According to r2SCAN+rVV10, an SnS-type monolayer of SnTe (at +4% strain along the zigzag axis with the other axis held, relaxed from a polar start) (remark: not checked against measurements; another form is lower than the polar one) has a σ_AC (2D stress along armchair, positive for tension) of 0.59 N/m and a zigzag-direction 2D stress (positive in tension) of 1.53 N/m.

At the LDA level, single-layer SnS with the SnS structure (+2% zigzag strain, transverse lattice parameter fixed, optimized from a polar starting geometry) (remark: not checked against measurements; the polar form has no barrier to reversal; another form is lower than the polar one) shows a σ_AC (2D stress along armchair, positive for tension) of 0.36 N/m and a zigzag-direction 2D stress (positive in tension) of 0.85 N/m.

According to r2SCAN, an SnS-type monolayer of GeSe (at +2% strain along the zigzag axis with the other axis held, relaxed from a polar start) (remark: not checked against measurements) has a σ_AC (2D stress along armchair, positive for tension) of 0.34 N/m and a zigzag-direction 2D stress (positive in tension) of 0.85 N/m.

At the LDA level, monolayer GeS in the SnS structure (biaxial strain ε = +1%, relaxation started from a polar configuration) (remark: not checked against measurements) shows a σ_AC (2D stress along armchair, positive for tension) of 0.56 N/m and a zigzag-direction 2D stress (positive in tension) of 0.85 N/m.